| Compound | Space group | System | Theory | Remark | Result |
|---|---|---|---|---|---|
| GeSi3 | C2/m | - | DFT-r2SCAN | - | mean distance from Ge to its 4 nearest neighbours 2.410 Å |
| Ti8C5 | R-3m | neutral interstitial H atom, 26 atoms/cell | DFT-PBE | - | largest shift of a host atom 0.017 Å |
| YNbSi4 (010) surface | Amm2 | 3.7 Å slab | DFT-PBE | - | mean distance to the nearest neighbour 2.464 Å; distance between the film's outermost nuclei 4.875 Å; shortest distance between two atoms 2.328 Å |
| TiSiC2 | R3m | Sb replacing Si, 1 out of 7 | DFT-PBEsol | doubtful: the moment doesn't fit the electron count, so bands are partly filled on this k-mesh | net spin moment of the cell 0.553 μB; largest spin moment on one atom 0.038 μB |